Within PBE0, lacunar spinel AlV4S8 (F-43m) is found to have a spin moment of vanadium of 1.67 μB. Within r2SCAN+U+rVV10, VOCl (vanadium(III) oxide chloride) (Pmmn) is found to have a spin moment of vanadium of 1.51 μB. Experiment gives it an ordered moment of 1.48 μB (orthorhombic, for V, 4 K). Within RPBE, V4O7 (P-1) is found to have a spin moment of vanadium of 1.30 μB.